Experimentally, CdO (cubic, Fm-3m) has a formation enthalpy of -258.4 kJ/mol (298 K). According to DFT (r2SCAN), wurtzite CdO has an energy of formation of -1.2 eV per atom.

At the DFT (r2SCAN) level, VTiN₂ in P2/c shows an energy of formation of -1.6 eV per atom.

According to DFT (r2SCAN), Mn2Fe5 in P-1 has an energy of formation of 0.1 eV per atom.

According to r²SCAN+U, CrMgP₄O₁₂ in C2/c has an energy of formation of -2.5 eV per atom.